DFT results

When Vac_{P}^× in SrCuP (strontium copper phosphide) (space group P63/mmc) (cell size N_atoms = 24) is calculated with DFT (PBEsol), the density of states within about 0.4 eV of the Fermi level is 0.261 states/eV per atom.
We ran DFT (PBE) on Si substituting for C in LaB5C (space group P4mm) (1 in 4) and found that its density of states within about 0.4 eV of the Fermi level is 0.244 states/eV per atom.